Compound, Symmetry, Theory, PDOS(EF) of chromium 3d orbitals per eV per atom of Cr, PDOS(EF) of antimony 5s orbitals per eV per atom of Sb, PDOS(EF) of antimony 5p orbitals per eV per atom of Sb, PDOS(EF) of sulfur 3p orbitals per eV per atom of S
Na2CrSb2S6, "C2/m, #12", r2SCAN, 0.21, 0.33, 0.022, 0.38